formula  theory  r(Al–O) for the bond formed in the first product [Å]  MBO of the newly formed Al–O bond in product 1  Hirshfeld partial charge on the Al atom of the first product [e]  H-O distance (new bond, second product) [Å]  second-product Mayer bond order for the newly created H–O bond
gas-phase Al(CH₃CH(CH₃)O)(CH₃)₂ + CH₃OH → Al(CH₃O)(CH₃)₂ + CH₃CH(CH₃)OH  ωB97X-D3(BJ)  1.70  1.14  0.62  0.96  0.98